With DFT-r2SCAN, we obtain for the (C_O–V_O) defect complex in monoclinic HfO2 in P21/c (global-minimum configuration found for each charge state) (remark: not checked against measurements) a lowest principal elastic dipole moment at charge 0 (positive sign: defect expands the lattice) of 3.3 eV, a P2 (q = 0), elastic dipole tensor eigenvalue with P1 ≤ P2 ≤ P3 (positive for expansion) of 5.1 eV and an elastic dipole tensor, max. principal value (q = 0, > 0 for expansion) of 8.9 eV.
Calculations on a C atom (bonded to 3 H and C; one of 8 alike) of intact adsorbed Ti(OiPr)4 on β-Si3N4(0001) slab terminated by 6.0 NH2 and 6.0 NH per square nanometer of surface (surface coverage 0.67 nm⁻²) with r2SCAN ΔSCF on r2SCAN+rVV10 geometries (remark: not checked against measurements) yield a core-level C 1s binding-energy shift (relative to C bonded to 3 H and C in gaseous Ti(OiPr)4) of -1.22 eV, an initial-state part of the C 1s shift (relative to C bonded to 3 H and C in gaseous Ti(OiPr)4) of -0.55 eV and a final-state (screening) part of the C 1s shift (relative to C bonded to 3 H and C in gaseous Ti(OiPr)4) of -0.67 eV.
Calculations on Si–N bond cleavage in Si(OH)3-NHSiH3 (a silicon nitride cluster model) by HF2⁻ with NH4⁺ in aqueous solution (associative mechanism, 3 additional explicit waters, preformed etchant complex at 1 mol/L) with PBE0-D3(BJ)/SMD//B3LYP-D4 (remark: this method missed its lab check) yield a G(reactant complex) − G(separated reactants) at 25 °C of 3.5 kJ mol⁻¹, a ΔG of TS1 for Si-F bond formation at 25 °C with respect to the separate reactants of 52.5 kJ mol⁻¹, a G_rel of the 1st intermediate (adduct, T = 25 °C, referenced to separated reactants) of 31.2 kJ mol⁻¹, a Gibbs free energy of the second transition state (H transfer) relative to the separated reactants at 25 °C of 40.4 kJ mol⁻¹, a Gibbs free energy change from the separated reactants to the second intermediate, an adduct, at 25 °C of 3.9 kJ mol⁻¹ and a Gibbs free energy change from the separated reactants to the product complex at 25 °C of -29.2 kJ mol⁻¹.
Calculations on the Si-terminated (112) slab of tetragonal WSi2 with Cl substituted at one Si site 2.5 Å below the surface with BEEF-vdW on rescaled rev-vdW-DF2 geometries (remark: the same calculation in rev-vdW-DF2 missed its lab check on pure metals; metastable, as a structure with a displaced host atom lies over 1 eV lower) yield a reaction energy for substituting Cl for Si, consuming HCl(g) and yielding ½ H2(g) and Si(s) of 4.20 eV and an energy change on moving the impurity to this site from an equivalent site 4.4 Å below the surface of -0.07 eV.
With PW6B95-D3(BJ)//ωB97X-D3(BJ) (ωB97X-V for some structures), we obtain for the gas-phase reaction MoCl5 + Si(NH2)4 → Mo(NHSi(NH2)3)Cl4 + HCl (second reactant: a molecular model of an amino group; surface modeled: silicon nitride) (remark: not checked against measurements; another of the model's groups binds in the highest saddle, which may lie too low) an activation enthalpy at 298 K relative to the separated reactants on the doublet surface of -19.1 kJ mol⁻¹.
With RPBE//rev-vdW-DF2, we obtain for HCOOH* dissociation to CHOH* + O* on O/Mo(110) with an initial coverage of 10.7 O atoms/nm² (lateral cell area: 1.12 nm²) (remark: the layer has a lower arrangement that the search missed; the barrier may be far too high, as the path may not begin at the reactant's lowest pose; counts from the reactant's rearranged layer; the top may be too high, as its layer is in a higher form than the reactant's; any barrier to entering the layer is left out) an ETS relative to the gas-phase reactant of 1.26 eV.
Calculations on Li2PtH2 in Immm (r2SCAN structure, axes a < b < c) with LAK yield a ballistic-limit conductance per cross-sectional area, current crossing the (001) plane of 0.0561 ×10¹⁵ S/m², a ballistic-limit conductance per cross-sectional area, current crossing the (100) plane of 0.359 ×10¹⁵ S/m², a ballistic-limit conductance per cross-sectional area, current crossing the (010) plane of 0.253 ×10¹⁵ S/m², a ballistic-limit conductance per cross-sectional area, current crossing the (110) plane of 0.359 ×10¹⁵ S/m², a ballistic-limit conductance per cross-sectional area, current crossing the (101) plane of 0.344 ×10¹⁵ S/m² and a ballistic-limit conductance per cross-sectional area, current crossing the (011) plane of 0.241 ×10¹⁵ S/m².
With PBE0-D3(BJ), we obtain for gaseous CrO2(NEt2)2 a Cr-L bond length (L bound through O) of 1.563 Å, a Cr-L bond length (L bound through N) of 1.797 Å, an IAO charge on the central Cr of 1.39 e and a QTAIM charge on the central Cr of 2.06 e.
With DFT-HSE06, we obtain for the point defect V_Mg in Mg1 O1 (global-minimum configuration found for each charge state) (remark: the supercell may bias an open shell's anisotropy; not checked against measurements) a CTL (0/-1) referenced to the valence band edge, cell volume changed hydrostatically by -1.5% of 0.760 eV, a CTL (0/-1) referenced to the valence band edge, cell volume changed hydrostatically by +1.5% of 0.743 eV, a defect level (0/-1) above Ev with -2% biaxial strain in the (001) plane, in the energetically preferred orientation of 0.732 eV, a defect level (0/-1) above Ev with +2% biaxial strain in the (001) plane, in the energetically preferred orientation of 0.727 eV, a (0/-1) charge transition level above the VBM at -1% strain under uniaxial stress along [110], most favorable defect orientation of 0.730 eV and a (0/-1) charge transition level above the VBM at +1% strain under uniaxial stress along [110], most favorable defect orientation of 0.709 eV.
Calculations on the [Pd(C3H4N2)(OH)(H2O)2]⁺ cation in water (square planar, singlet, ligand bound by 1 ring N, protonated at ring N; ligand, in any protonation state: imidazole) with ωB97M-V/SMD//B3LYP-D4 with no outer waters yield a Pd partial atomic charge (IAO) of 0.95 e, an intrinsic atomic orbital charge on the imidazole ligand of 0.31 e, a mean IAO fragment charge per aquo ligand of 0.16 e, an IAO charge on the hydroxide ligand of -0.59 e and an intrinsic atomic orbital (IAO) charge of the most positive hydrogen of 0.444 e.
Calculations on yttrium interstitial in amorphous Ta36Si14N50 (geometry-optimized from the largest cavities, site average) with RPBE on r2SCAN geometries (remark: the same calculation in r2SCAN missed its lab check; a learned potential made the glass; the glass settled further at some sites; other atoms move most in some hops; single hops understate the barrier to diffusion) yield a single-hop diffusion barrier, easiest hop of 2.38 eV and a solution energy at the transition state of the lowest-barrier hop (bulk Y reference) of 0.65 eV.
Calculations on a two-atom system of uncharged Ag and Re in free space (lowest state found, impact parameter b = 0, vs. Ecm) with scalar-relativistic LDA (remark: not checked against measurements; lacks spin-orbit coupling, which matters here) yield a minimum internuclear distance at a collision energy of 1 eV of 2.003 Å, a minimum internuclear distance at a collision energy of 3 eV of 1.895 Å, a minimum internuclear distance at a collision energy of 10 eV of 1.695 Å, a minimum internuclear distance at a collision energy of 30 eV of 1.463 Å and a minimum internuclear distance at a collision energy of 100 eV of 1.196 Å.